DFT results

NaCl-type YBi, r2SCAN lattice parameters and atomic positions
functional: HSE06
remark: without dispersion, so weakly bound layers or chains may lie too far apart
average Fermi velocity: 7.48 ×10⁵ m/s

Ba₂Nb₅O₉ in P4/mmm, r2SCAN lattice parameters and atomic positions
functional: HSE06
average Fermi velocity: 6.93 ×10⁵ m/s

B2 HfRu in Pm-3m, r2SCAN lattice parameters and atomic positions
functional: r²SCAN
average Fermi velocity: 8.28 ×10⁵ m/s

Y₅Al₃C₄ in P4/mbm, r2SCAN lattice parameters and atomic positions
functional: r2SCAN with spin–orbit coupling
average Fermi velocity: 3.25 ×10⁵ m/s

NbBe₃ in R-3m, r2SCAN lattice parameters and atomic positions
functional: r²SCAN
average Fermi velocity: 4.25 ×10⁵ m/s

Nb₃Si₂ in P4/mbm, r2SCAN lattice parameters and atomic positions
functional: r²SCAN
average Fermi velocity: 4.35 ×10⁵ m/s

Sr₁₀Al₄Si₆O in Immm, r2SCAN-relaxed structure, a < b < c
functional: LAK
average Fermi velocity: 4.01 ×10⁵ m/s

CaPdIn2 in Cmcm, r2SCAN structure, axes a < c < b
functional: r2SCAN with spin–orbit coupling
average Fermi velocity: 7.39 ×10⁵ m/s